ZnIn2 (Fm-3m) / r²SCAN / compression modulus: 50 GPa
zincblende cadmium selenide, ε_biax = +0.8% in the (001) plane / rSCAN / calculated E_gap: 0.98 eV; vs experiment: unstrained CdSe (sphalerite, F-43m): band gap = 1.7 eV (300 K, direct)
InGaN2 (R3m), uniaxially strained by -1.5% along [0001] / GFN1-xTB (tight binding) / strain energy E_s: 1.369 meV per atom / uniaxial stress σ (positive in tension): -1.888 GPa
cubic strontium fluoride, ε_biax = -0.75% in the (110) plane / GGA-PBEsol (remark: without LO-TO splitting) / ω_max(Γ): 292 cm⁻¹; vs experiment: unstrained SrF2 (fluorite, Fm-3m): highest zone-centre phonon = 383 cm⁻¹ (300 K)
B2 TiAl (Pm-3m) / PET-MAD-S 1.6 (machine-learned potential) / average volume per atom: 15.9 Å³ per atom
TiTaNb2N4 (P4mm) / PET-OMat-S (machine-learned potential) (remark: without LO-TO splitting) / ω_max(Γ): 585 cm⁻¹
InAl2PAs2 (I-4m2) / GGA-PBEsol (remark: doubtful) / ε_s: 12.8
CsK2Bi (Fm-3m), on the lattice of CsK2Sb / r²SCAN / calculated E_gap: 1.15 eV
InAlN2 (R3m) / GGA-PBEsol / conduction-band effective mass: 0.13 m_0
KNa2Sb (Fm-3m), 3 GPa / PBE0@PBE / calculated minimum direct band gap: 2.643 eV; vs experiment: KNa2Sb (Fm-3m) at ambient pressure: band gap = 1.0 eV
AlScIn2N4 (R3m) / GGA-PBEsol / compression modulus: 204 GPa
TaMoC2 (P-3m1) / GGA-PBEsol / direction-averaged ρλ: 8.985 10⁻¹⁶ Ω m² / basal-plane ρλ: 8.841 10⁻¹⁶ Ω m² / ρ_0λ along c: 9.286 10⁻¹⁶ Ω m² / ν (Hill average): 0.246 / longitudinal sound velocity v_l (polycrystalline): 7.278 km s⁻¹ / shear sound speed (polycrystalline): 4.225 km s⁻¹